DFT results

When PbZnTe2 (space group P4/mmm) is calculated with GGA-PBEsol, the volume is 28.5 Å³/atom.

When CoIrVGe (space group P4mm) is calculated with GGA-PBEsol (remark: doubtful: the cell is unstable against strain in DFT), the elastic constant C11 is 142.5 GPa, the elastic constant C12 is 310.7 GPa, the elastic constant C13 is 181.1 GPa, the elastic constant C33 is 405.8 GPa and the elastic constant C44 is 49.12 GPa.